Computed values

We ran r2SCAN+SOC on a (010) slab of TiAu<sub>2</sub>Zn<sub>2</sub> (No. 63) (8.6 Å film) and found that its workfunction is 4.37 eV.
We ran BLYP on the (100) surface of ZrNb2VN4 (Imm2) (7.4 Å film) and found that its workfunction is 3.04 eV.
We ran DFT (PBEsol) on a (10-10) slab of Y<sub>2</sub>HfN<sub>3</sub> (No. 164) (8.6 Å film) and found that its workfunction is 3.26 eV.
When an antimony-on-selenium substitution (Sb<sub>Se</sub>) (next to 1 Ta and 2 W) in a sheet of TaWS<sub>2</sub>Se<sub>2</sub> (1 in 12) is calculated with hybrid DFT (HSE06) (remark: doubtful), the workfunction is 5.89 eV.